Simulation summary

With LDA, we obtain for arsenic at the phosphorus position in Al2GaPSb2 (Cm, No. 8) (substituted fraction x = 1/6) a calculated widest gap near the Fermi level of 0.695 eV and a calculated gap between filled and empty levels of 0.695 eV.
Calculations on a neutral vanadium-site vacancy (site 1 of 2) in RhSi2V5 (P-4m2, No. 115) (32-atom simulation cell, with respect to the elemental phases) with PBEsol yield a formation energy of 2.39 eV.
Calculations on MoW6 (Fmmm, No. 69) with GFN1-xTB (tight binding) yield a bulk modulus of 243 GPa.
With r2SCAN+D3(BJ), we obtain for CuAl4 (R-3m) a volume of 14.6 Å³/atom.